Within r2SCAN with HSE06 band edges, interstitial O in cubic BaSnO3 [Pm-3m] (in the growth that favours it most) is found to have a ΔHf (EF = E_VBM + Eg/2) of 3.05 eV.
The Cu vacancy in chalcopyrite copper gallium diselenide was studied in HSE06, where its (0/-) level relative to the valence band maximum equals 0.05 eV and its (0/-) level's depth below the conduction band minimum equals 1.37 eV.
Interstitial Cu in orthorhombic palladium tetrafluoride (PdF4) [No. 43] (in equilibrium with the host's decomposition products) was studied in r2SCAN with HSE06 band edges (remark: further charges may be stable), where its ΔHf (EF = E_VBM + Eg/2) equals 1.66 eV.
Interstitial H in AgInTe2 [I-42d] (in the growth that favours it most) was studied in r2SCAN+rVV10 with HSE06 band edges, where its energy of formation for net charge +1 with the electron chemical potential at the VBM equals 1.19 eV and its energy of formation for net charge -1 with the electron chemical potential at the VBM equals 2.69 eV.
The (11-1) surface of Ba4ErRu3O12 [Cm] (ending in BaO over BaO, from the bulk band edges) was studied in r2SCAN (remark: 4f levels left out), where its E_vac − E_VBM equals 2.68 eV.
The Se vacancy in tetragonal Li8 N2 Se1 [No. 109] (growth conditions most conducive to defect formation) was studied in r2SCAN with HSE06 band edges (remark: further charges may be stable), where its energy of formation for net charge +2 with the electron chemical potential at the VBM equals -2.01 eV, its energy of formation for net charge +1 with the electron chemical potential at the VBM equals -1.03 eV and its energy of formation for net charge 0 with the electron chemical potential at the VBM equals 0.60 eV.
Au_i diffusion in zirconia (ZrO2) (monoclinic, 3+ charge state) was studied in RPA+ on r2SCAN's orbitals (remark: this method missed its lab check), where its diffusion barrier in the (1 0 0) plane equals 3.82 eV.
Within r2SCAN+rVV10, trigonal Cr1 S1 Te1 [No. 156] is found to have a calculated 1L band gap of 0.00 eV.
Within HSE06, the (01-12) facet of rhombohedral Ba1 Ca2 O8 V2 [No. 148] (top layer O, then Ca, O and V, from the bulk band edges) is found to have a conduction band minimum below the vacuum level of 2.01 eV.
The (10-2) facet of monoclinic potassium hexachlorostannate (top layer Cl, then KCl, from the bulk band edges) was studied in r2SCAN+rVV10, where its conduction band minimum below the vacuum level equals 4.17 eV.
Within r2SCAN with HSE06 band edges, Sb at the Ge position in cubic Ge1 Nb1 Rh1 [No. 216] (growth conditions most conducive to defect formation) (remark: further charges may be stable) is found to have a ΔHf (EF = E_VBM + Eg/2) of -0.07 eV.
A randomly mixed alloy of Ca0.5Sr0.5Rh2Ge2 [No. 139] was studied in r2SCAN, where its mixing enthalpy equals 4.4 meV atom⁻¹, its symmetric Margules parameter W equals 0.087 eV per shared site, its mass per unit volume equals 7.47 g/cc and its relative excess volume V^E/V_Vegard equals -0.2 %.
The (130) facet of orthorhombic Pt1 Sc1 Zn1 [No. 63] (top layer Pt, then Sc) was studied in r2SCAN, where its surface relaxation Δz of the outer Pt atoms (relative to the slab center, outward positive) equals -0.22 Å.
Within r2SCAN, the (112) surface of Cs2CuF6 [I4/mmm] (ending in 2 F over Cs2CuF2, from the bulk band edges) is found to have a conduction band minimum below the vacuum level of 7.58 eV.
Within HSE06, the Cd self-interstitial in orthorhombic ordered Hg0.5Cd0.5S [No. 31] (remark: further charges may be stable) is found to have a (2+/+) level relative to the valence band maximum of 1.21 eV, a (2+/+) level's depth below the conduction band minimum of 0.03 eV, a (+/0) level relative to the valence band maximum of 1.24 eV and a (+/0) level's depth below the conduction band minimum of 0.00 eV.
Within r2SCAN, the (101) facet of tetragonal ordered CuGa0.5Al0.5S2 [No. 82] (top layer S, then Ga, S and Al, from the bulk band edges) is found to have an E_vac − E_VBM of 5.53 eV.
The (001) facet of tetragonal Au3 Ge1 Sr1 [No. 129] (top layer Au, then 2 Sr) was studied in r2SCAN, where its electron work function equals 3.68 eV.
Within r2SCAN+rVV10 with HSE06 band edges, Al at the Zn position in orthorhombic Cd2 S1 Se2 Zn1 [No. 36] (growth conditions most conducive to defect formation) is found to have an energy of formation for net charge +1 with the electron chemical potential at the VBM of -1.49 eV and an energy of formation for net charge 0 with the electron chemical potential at the VBM of 0.52 eV.
Sb at the Sn position in kesterite Cu2BeSnSe4 was studied in r2SCAN with HSE06 band edges, where its number of singly occupied orbitals in the +1 charge state equals 0.00, its number of singly occupied orbitals in the 0 charge state equals 1 and its number of singly occupied orbitals in the -1 charge state equals 0.00.
Within r2SCAN with HSE06 band edges, the Ta vacancy in monoclinic lanthanum tantalate (growth conditions most conducive to defect formation) is found to have an energy of formation for net charge -5 with the electron chemical potential at the VBM of 16.62 eV.
Within r2SCAN, a dilute Sb dopant in orthorhombic ordered TiGe0.5Si1.5 [No. 20] (remark: it replaces Ge) is found to have an E_sol at the solubility limit of 0.72 eV and a misfit volume ΔV of 7.2 Å³ per solute atom.
A self-trapped hole in scheelite-type ScVO4 [I41/a] was studied in r2SCAN, where its self-trapping energy EST equals 0.25 eV, its level energy relative to the VBM (E − E_VBM) equals 1.01 eV, its lattice deformation energy equals 0.76 eV and its barrier height for site-to-site hopping equals 0.05 eV.
Within r2SCAN with HSE06 band edges, F at the O position in triclinic K1 Li4 Nb1 O5 [No. 2] (Wyckoff site 2i, x = 0.47, y = 0.16, z = 0.78) is found to have a ZPL position for hole capture by a center of charge 0 of 4.32 eV, a reorganization energy for hole capture by the q = 0 defect of 1.07 eV, a ⟨ħω⟩ (h⁺ capture, initial q = 0) of 81 meV, a Huang–Rhys factor S (lower bound, hole capture, q = 0) of 13.2, a crossing-point barrier for nonradiative multiphonon hole capture by the center in charge state 0 of 2.47 eV and an emission maximum assuming radiative hole capture by a center of charge 0 of 3.25 eV.
N at the Se position in orthorhombic Mg3 S2 Se1 [No. 71] was studied in r2SCAN with HSE06 band edges (remark: further charges may be stable), where its number of singly occupied orbitals in the 0 charge state equals 1 and its number of singly occupied orbitals in the -1 charge state equals 0.00.
Mg at the Al position in tetragonal Ag1 Al1 Cd2 Te4 [No. 121] was studied in r2SCAN+rVV10 with HSE06 band edges, where its number of singly occupied orbitals in the 0 charge state equals 1 and its number of singly occupied orbitals in the -1 charge state equals 0.00.
The (21-1) surface of La3Y13O24 [C2] (ending in 3 O over 6 O, from the bulk band edges) was studied in HSE06, where its E_vac − E_VBM equals 6.44 eV.
The Ga vacancy in cubic ordered GaAs0.25P0.75 [No. 215] (growth conditions most conducive to defect formation) was studied in r2SCAN with HSE06 band edges (remark: further charges may be stable), where its ΔHf (EF = E_VBM + Eg/2) equals 2.99 eV.
Within r2SCAN, a randomly mixed alloy of Sr4Hf1.143Ti1.857O10 [No. 139] is found to have an E_f of -3.46 eV/atom.
Within HSE06, the (110) facet of novgorodovaite (Ca2(C2O4)Cl2·2H2O) (top layer Ca, then OH, from the bulk band edges) is found to have a conduction band minimum below the vacuum level of 2.05 eV.
Within r2SCAN+rVV10 with HSE06 band edges, tetragonal silver aluminum telluride (AgAlTe2) [No. 122] is found to have a p-type doping limit above the VBM of -0.21 eV and an n-type pinning energy below the conduction band minimum of 1.10 eV.
Within r2SCAN, the (11-20) facet of rhombohedral B6 Ga1 O18 Sc1 Sr6 [No. 148] (top layer SrO, then Sr) is found to have an energy of occupied surface states above the valence band maximum of 0.42 eV and a mean tensile surface stress (τ11 + τ22)/2 of 0.6 N/m.
Within r2SCAN, YNiAl3 [Pnma] is found to have a Ni–Al nearest-neighbor distance of 2.34 Å and an Y–Al nearest-neighbor distance of 3.02 Å.